Simulation summary

According to PET-MAD-S 1.6 (machine-learned potential), monoclinic RbTlP [C2/m] has an E_f of -0.31 eV per atom.
At the WC level, LiGaC4N4 [P-43m] shows a calculated smallest direct gap of 6.234 eV.